Computed values

- PdPt₃ in Pmmm: EAM (force field) (remark: without LO-TO splitting) highest-frequency Γ mode without LO–TO splitting 183 cm^-1
- Y2S2Te in I41md: SevenNet-l3i5 (machine-learned potential) (remark: without LO-TO splitting) highest-frequency Γ mode without LO–TO splitting 311 cm^-1